Crystal & Symmetry & System & Theory & Result \\
\hline
tolbachite (copper(II) chloride) & - & nanosheet, 3L & PBE+D3(BJ) & valence band maximum below the vacuum level 6.6 eV \\
eta-AuSn4 & Ccce, orthorhombic & (001)-oriented surface, d_slab = 13.0 Å & PBE & calculated band gap 0.0 eV \\